Computed values

We ran rev-vdW-DF2 on Pb4GeCSn2 (R3m) and found that its formation enthalpy is 0.61 eV per atom.
We ran PET-OMAD-S (machine-learned potential) on Cd2HgSTe2 (Cm) and found that its G_H is 13.94 GPa, its Hill Young's modulus E_H is 37.94 GPa, its ν (Hill average) is 0.360, its polycrystalline longitudinal elastic wave velocity v_l is 3.163 km s⁻¹, its transverse elastic wave velocity in the polycrystal is 1.478 km s⁻¹ and its Debye temperature derived from elastic moduli is 157.9 K.